Crystal & Symmetry & System & Method & Result \\
\hline
vanadium carbide V$_3$C$_2$ & No. 63 & Ti$_{V}$ (4-fold site), 1 in 18 & PBEsol & electronic density of states near the Fermi level (within about 0.4 eV) 0.485 states/eV per atom \\
intermetallic Fe$_6$PtNi$_2$ & No. 12 & (100)-oriented surface, 10.5 Å film & HSE06 & WF 3.6 eV \\